DFT results

Task: estimate the HSE06 result for Ta₂V₃Ni (R3̄m, No. 166).
Answer: density of states within about 0.2 eV of the Fermi level 0.814 states/eV per atom

Task: estimate the TM result for NbTi₂SiC₄ (P3m1, No. 156).
Answer: density of states within about 0.2 eV of the Fermi level 0.459 states/eV per atom